DFT results

- TiRe (space group Pm-3m): PET-OMAD-S (machine-learned potential) bulk modulus 221 GPa
- Li2AgAl (space group F-43m): PET-OMAD-S (machine-learned potential) bulk modulus 53 GPa